Simulation summary

CaAl2O4 [P21] by r²SCAN => maximum longitudinal piezoelectric stress coefficient 0.95 C m⁻², maximum longitudinal piezoelectric coefficient d33* 7.1 pC/N, maximum shear piezoelectric response d_shear 6.7 pC/N, magnitude of the hydrostatic piezoelectric coefficient dh 5.7 pC/N, longitudinal piezoelectric g constant maximised over direction 73.8 mV m/N, max. thickness-mode k² 6.2 %
InSiS3 [P-31m] by r2SCAN and r2SCAN+rVV10 => max. polar LO freq. 549 cm-1
Cd3BeS4 [I-42m], temperature: 300 K by r²SCAN => median mean free path of heat-carrying phonons 150 nm, median vg (heat carriers) 2.2 km/s, median phonon lifetime (heat-carrying modes) 54 ps
SnGe3O8 [Immm] by r²SCAN => calculated minimum direct energy gap 2.10 eV, calculated band gap including spin-orbit coupling 2.10 eV
α-GeSe [Pnma], electrons by HSE06 with spin–orbit coupling => 600 K Seebeck coefficient when doped to 1e+18 carriers per cubic centimeter -630 uV/K, 600 K Seebeck coefficient when doped to 1e+19 carriers per cubic centimeter -433 uV/K, 600 K Seebeck coefficient when doped to 1e+20 carriers per cubic centimeter -246 uV/K, 600 K Seebeck coefficient when doped to 1e+21 carriers per cubic centimeter -85 uV/K
Mg3Te2Se [Cc] by r2SCAN and r2SCAN+rVV10 => refractive index with the optical electric field at polar angle 59° from the z-axis and azimuthal angle 0° from the x-axis 2.186, nb 2.187, refractive index with the optical electric field at polar angle 31° from the z-axis and azimuthal angle 180° from the x-axis 2.189
CaSnF6 [R-3] by r²SCAN => 1D u_rms(Ca) at 0 K 0.050 Å, 1D u_rms(Sn) at 0 K 0.038 Å, 1D u_rms(F) at 0 K 0.075 Å
wadsleyite (Mg2SiO4), temperature: 300 K by r²SCAN => median mean free path of heat-carrying phonons 68 nm, median vg (heat carriers) 5.5 km/s, median phonon lifetime (heat-carrying modes) 12 ps
δ-Ni5Ga3 by r²SCAN => ρ(300 K) 14.0 μΩ·cm
BaLaZrN3 [P21/m], temperature: 600 K by r²SCAN => phonon thermal conductivity along the a axis 2.3 W m-1 K-1, lattice thermal conductivity along [010] 2.5 W m-1 K-1, c-axis lattice thermal conductivity 2.0 W m-1 K-1
BaYAgS3 [Cmcm], temperature: 600 K by r²SCAN => median speed of heat-carrying phonons along the lowest-κ direction 1.7 km/s, median lifetime of phonons carrying heat along the worst-conducting direction 8.3 ps
Cu2ZnSiTe2S2 [C2] by r²SCAN => mean onsite force constant of the copper atoms 65 N/m, mean onsite force constant of the zinc atoms 84 N/m, mean onsite force constant of the silicon atoms 213 N/m, mean onsite force constant of the tellurium atoms 142 N/m, mean onsite force constant of the sulfur atoms 151 N/m
ZnAu2(CN)8·8H2O [P-1], electrons by HSE06 with spin–orbit coupling => 900 K Seebeck coefficient when doped to 1e+18 carriers per cubic centimeter -732 uV/K, 900 K Seebeck coefficient when doped to 1e+19 carriers per cubic centimeter -534 uV/K, 900 K Seebeck coefficient when doped to 1e+20 carriers per cubic centimeter -335 uV/K, 900 K Seebeck coefficient when doped to 1e+21 carriers per cubic centimeter -130 uV/K
Y2AgAuO4 [P-6m2], free holes by r2SCAN with spin–orbit coupling => 900 K Seebeck coefficient when doped to 1e+18 carriers per cubic centimeter 786 uV/K, 900 K Seebeck coefficient when doped to 1e+19 carriers per cubic centimeter 588 uV/K, 900 K Seebeck coefficient when doped to 1e+20 carriers per cubic centimeter 389 uV/K, 900 K Seebeck coefficient when doped to 1e+21 carriers per cubic centimeter 185 uV/K
Ca4SnS5 [I4] by r2SCAN with spin–orbit coupling => thermopower S (undoped, T = 900 K) 105 uV/K
pseudocubic Si3P4 [P-43m], at 600 K by r²SCAN => median mean free path of heat-carrying phonons 51 nm, median vg (heat carriers) 3.7 km/s, median phonon lifetime (heat-carrying modes) 12 ps